## HfMoCN in P3m1, titanium replacing hafnium (TiHf), 1 of 9 replaced
r2SCAN+SOC results
density of states within about 0.4 eV of the Fermi energy: 0.381 states/eV per atom

## Sr2CuO3 in Immm, (001) surface, 12.5 Å film
PBE results
remark: doubtful: it includes the strain energy of another functional's geometry
surface energy: 0.53 J m-2

## SiGe in Cm, under -2% of biaxial strain in the (11-20) plane ({110} on the underlying cubic axes)
r²SCAN results
computed largest energy gap near the Fermi level: 0.235 eV
computed ε(lowest unoccupied) − ε(highest occupied): 0.235 eV
lab value: Si0.5Ge0.5 (alloy, amorphous): optical gap = 1.45 eV (film, hydrogenated a-Si,Ge:H, about 50 at.% Ge, glow discharge, Tauc plot)

## CdO (cadmium(II) oxide) in F-43m, (110) facet, 9.0-Å-thick slab
PBE+D3 results
surface energy: 1.05 J m-2
lab value: CdO (Fm-3m): mean surface energy = 0.5 J/m² (rough surface enthalpy from heat of dissolution of powder, heat of solution calorimetry)

## Hg2SeTe in P3m1, (11-20) facet, 11.2-Å-thick slab
r2SCAN+SOC results
remark: doubtful: it includes the strain energy of another functional's geometry
surface energy: 0.10 J m-2

## Hf2Au, (110) surface slab, about 9 Å thick, with zinc in place of the outermost gold
r²SCAN results
density of states within about 0.2 eV of the Fermi energy: 1.152 states/eV per atom

## C40 TaSi2 in P6422, (0001) surface, 10.9 Å film
PBE results
remark: doubtful: it includes the strain energy of another functional's geometry
surface energy: 2.34 J m-2

## zinc-blende gallium(III) nitride in F-43m, (110) facet, 11.3-Å-thick slab
PBEsol results
electron affinity χ: 4.26 eV
lab value: GaN (P63mc): electron affinity = 4.1 eV (n-type)